Computed values

rhombohedral Na2Lu5Au3O10 (R-3m) was studied in HSE06, where its calculated minimum direct band gap equals 3.60 eV.

Within HSE06, tetragonal LiFeAs (P4/nmm) is found to have a calculated minimum direct band gap of 1.02 eV.

tetragonal Rb2SiI6 (P4/mnc) was studied in HSE06, where its calculated minimum direct band gap equals 1.12 eV.

orthorhombic CsAgHgSe2 (Cmme) was studied in r2SCAN, where its calculated minimum direct band gap equals 0.91 eV.

Within PBE, tetragonal HoNbRu4Ge2 (I41/amd) (spin-restricted) (remark: 4f levels left out) is found to have a calculated minimum direct band gap of 0.07 eV.

Within HSE06, orthorhombic CuAuS (Cmcm) is found to have a calculated minimum direct band gap of 1.25 eV.

monoclinic Ba2PdH4 (P21/m) was studied in HSE06, where its calculated minimum direct band gap equals 1.92 eV.

As measured, Li2CdSiS4 (orthorhombic, Pmn21) has a band gap of 3.76 eV and a density of 2.88 g/cm³ (X-ray density). Within HSEsol, tetragonal Li2CdSiS4 (I-4) is found to have a calculated minimum direct band gap of 4.49 eV, a crystallographic density D_x of 2.88 g/cm³ and an energy above the convex hull of competing phases of 10 meV per atom.

monoclinic CaTh2I6 (C2/m) was studied in HSE06, where its calculated minimum direct band gap equals 0.85 eV.

Within r²SCAN+rVV10, monoclinic CaCO3·6H2O (C2/c) is found to have a calculated minimum direct band gap of 5.63 eV.

monoclinic RbLaAlF7 (P21) was studied in r²SCANh, where its calculated minimum direct band gap equals 8.77 eV, its crystallographic density D_x equals 4.35 g/cm³ and its energy above the convex hull of competing phases equals 32 meV per atom.

trigonal AgBiSnSe3 (P3m1) was studied in HSEsol, where its calculated minimum direct band gap equals 0.46 eV, its crystallographic density D_x equals 7.50 g/cm³ and its energy above the convex hull of competing phases equals 20 meV per atom.

Mo2ReO8 (C2/m) was studied in r²SCAN+rVV10, where its calculated minimum direct band gap equals 0.58 eV.

trigonal LaBiIrO6 (P3) was studied in r2SCAN, where its calculated minimum direct band gap equals 0.54 eV.

orthorhombic ScOF (Pca21) was studied in HSE06+D3, where its calculated minimum direct band gap equals 6.99 eV and its crystallographic density D_x equals 3.64 g/cm³.

K4CuAlTe4 (I222) was studied in HSE06, where its calculated minimum direct band gap equals 2.89 eV.

rhombohedral Sr2TeS (R-3m) was studied in HSE06, where its calculated minimum direct band gap equals 3.05 eV.

Experiment gives K2LiBO3 (C2) a density of 2.42 g/cm³ (single crystal, directly measured density). K2LiBO3 (C2) was studied in HSE06, where its calculated minimum direct band gap equals 5.41 eV, its crystallographic density D_x equals 2.49 g/cm³ and its energy above the convex hull of competing phases equals -11 meV per atom.

Within r²SCAN+U, KTi2F7 (C2) is found to have a calculated minimum direct band gap of 1.84 eV.

Within r2SCAN, rhombohedral KAu3(CN)4 (R-3m) is found to have a calculated minimum direct band gap of 2.51 eV.

Within HSE06+D3, tetragonal Bi2O2Se (I4/mmm) is found to have a calculated minimum direct band gap of 2.32 eV, a crystallographic density D_x of 9.99 g/cm³ and an energy above the convex hull of competing phases of -82 meV per atom.

In experiments on Zr3N4 (I-43d), the band gap is 1.6 eV (cubic (c-Zr3N4)). c-Zr3N4 was studied in HSE06, where its calculated minimum direct band gap equals 1.56 eV.

triclinic Ca2Zr5O12 (P1) was studied in HSE06, where its calculated minimum direct band gap equals 5.45 eV.

BaCaMnH7 (P-421m) was studied in PBEsol, where its calculated minimum direct band gap equals 0.89 eV.

monoclinic LiUNbO6 (P21/c) was studied in r²SCAN+U, where its calculated minimum direct band gap equals 2.55 eV.

Within HSE06, CdAs2Te4 (R-3m) is found to have a calculated minimum direct band gap of 0.92 eV.

Ag2BaSnSe4 (I222) was studied in HSE06, where its calculated minimum direct band gap equals 1.13 eV.

trigonal SrCa3Si2O8 (P-3m1) was studied in r2SCAN, where its calculated minimum direct band gap equals 4.32 eV.

Within HSE06, orthorhombic K2CdSn (Cmcm) is found to have a calculated minimum direct band gap of 0.61 eV.

monoclinic LiNi2AlO6 (C2/m) was studied in HSE06, where its calculated minimum direct band gap equals 2.93 eV.

As measured, RhSbSe (P213) has a density of 8.56 g/cm³ (pyrite type, 298 K, ordered, X-ray density). Within HSEsol, cubic RhSbSe (P213) is found to have a calculated minimum direct band gap of 1.60 eV and a crystallographic density D_x of 8.76 g/cm³.

Within HSE06, Na2NiS2 (Ibam) is found to have a calculated minimum direct band gap of 2.22 eV.